{"formula": "chalcopyrite CuBSe2", "sg": "No. 122", "xc": "LDA", "volume [Å³/atom]": 16}
{"formula": "Sn3TeSe5", "sg": "No. 146", "xc": "r2SCAN+D3(BJ)", "volume [Å³/atom]": 27}